Simulation summary

According to PW6B95-D3(BJ)//ωB97X-D3(BJ), the product adduct in the gas-phase ligand-exchange reaction of WOF4 with SiCl(CH3)3 to give WOClF3 and SiF(CH3)3 (singlet state) (remark: not checked against measurements) has a relative enthalpy ΔH at 298 K (isolated reactants taken as zero) of -75.5 kJ mol⁻¹. According to r2SCAN, PtAl2 (Fm-3m) (remark: not checked against measurements) has a bulk ballistic G/A along [110] (T = 300 K) of 0.890 ×10¹⁵ S/m².